Calculations on Ca2MgAu2Ga3 (Cm, No. 8) with r2SCAN yield a DOS(EF) (with SOC) of 0.41 per eV per atom.
Calculations on Li7Sn2 (Cmmm, No. 65) with r2SCAN yield a DOS(EF) (with SOC) of 0.14 per eV per atom.
With r2SCAN, we obtain for Y3Cu2Au (P-3m1, No. 164) a DOS(EF) (with SOC) of 0.48 per eV per atom.
With r2SCAN, we obtain for Ti2Fe3Pt4 (C2/m, No. 12) a DOS(EF) (with SOC) of 0.59 per eV per atom and an E_coh with spin-orbit coupling of 5.46 eV per atom.
With r2SCAN, we obtain for Y4PtIn12 (Im-3m, No. 229) a DOS(EF) (with SOC) of 0.22 per eV per atom.
With r2SCAN+rVV10, we obtain for Y6IrBi2 (P-62m, No. 189) a DOS(EF) (with SOC) of 0.54 per eV per atom.
Calculations on ErReB4 (Pbam, No. 55) with r2SCAN yield a DOS(EF) (with SOC) of 0.24 per eV per atom.
With r2SCAN, we obtain for Sr2SbO2Se2 (C2/m) a DOS(EF) (with SOC) of 0.28 per eV per atom.
Calculations on La2Zn4Al3Sn (P-4m2) with r2SCAN yield a DOS(EF) (with SOC) of 0.29 per eV per atom.
Calculations on Pt7Sb (Fm-3m, No. 225) with r2SCAN yield a DOS(EF) (with SOC) of 1.03 per eV per atom.
Calculations on Ba2Au3Bi5 (Ibam, No. 72) with r2SCAN+rVV10 yield a DOS(EF) (with SOC) of 0.43 per eV per atom.
With r2SCAN, we obtain for CaIrP (Pmc21, No. 26) a DOS(EF) (with SOC) of 0.52 per eV per atom and an E_coh with spin-orbit coupling of 5.01 eV per atom.
With r2SCAN, we obtain for LaTh2PuS4 (P2/m) a DOS(EF) (with SOC) of 0.63 per eV per atom.
Calculations on Sc5Ir4Si10 (P4/mbm, No. 127) with r2SCAN yield a DOS(EF) (with SOC) of 0.38 per eV per atom and an E_coh with spin-orbit coupling of 5.74 eV per atom.
With r2SCAN, we obtain for Hf4AlC2 (Cmcm, No. 63) a DOS(EF) (with SOC) of 0.39 per eV per atom and an E_coh with spin-orbit coupling of 6.87 eV per atom.
Calculations on NbW7 (P4/mmm, No. 123) with r2SCAN yield a DOS(EF) (with SOC) of 0.32 per eV per atom and an E_coh with spin-orbit coupling of 7.48 eV per atom.